InGaZnO4 (R3m) with Ta on 11.1% of the Ga sites (1.4×10²¹ cm⁻³), crystal with Ga and Zn in separate layers, periodic array of neutral dopants, at the undoped r2SCAN lattice, site symmetry m, no spin-orbit coupling by LAK on r2SCAN geometries (remark: not checked against measurements; another form is close in energy, and other methods may prefer it) → mean energy of the lowest Ta d level in the conduction band above the valence band edge 4.14 eV, bottom of the lowest Ta d level in the conduction band, above the valence band edge 3.99 eV, E_top of the lowest Ta d level in the CB above E_v 4.18 eV, filling fraction of the lowest-lying Ta d state in the conduction band 0.0 %, Ta contribution to the lowest Ta d level in the conduction band 63 %
a-GeSe2, reaction Se-Se + H2S → Se-SH + H-Se of one molecule with one Se-Se bond, site-averaged over 3 representative bonds by rev-vdW-DF2 on r2SCAN+rVV10 geometries (remark: barely checked against measurements; a learned potential made the glass; probably about 0.2 eV too low, to judge by coupled cluster on molecules; many such bonds gave no path; a higher saddle may lie on the way; at some sites a higher saddle may lie on the way) → energy of the transition state with respect to the separated reactants (free molecule and glass) 1.07 eV, barrier to reaction from the molecule's energetically most favourable state beside the bond 1.39 eV
HfZrO4 (Pc), Pt-on-Hf substitution, polar orthorhombic phase, Hf and Zr in alternate (001) planes, charge -3, spin 1/2, about C1 symmetry, nucleus: Zr with 7 O at 2.07 to 2.32 Å, 3.9 Å from the atom with the most spin by PBEsol on HSE06 geometries (remark: this charge is never the stable one) → spin-up minus spin-down electron count in the atom's Voronoi cell 0.012 electrons
C-doped AlP (F-43m, 3.8×10²⁰ cm⁻³, 1.56% of Al sites substituted), neutral dopants in a periodic supercell, undoped r2SCAN lattice parameters, without SOC by LAK on r2SCAN geometries (remark: not checked against measurements; one dopant per cell can't show mixed charge states) → ratio of free-carrier concentration in the host bands to dopant concentration 0.00